the W4Mo3(110) surface (I4/mmm) (11.1 Å film) was studied in EAM (force field), where its E_surf equals 2.41 J/m^2.
Within DFT-LDA, ilmenite CdSnO3 (R-3) is found to have a formation enthalpy of -1.74 eV per atom.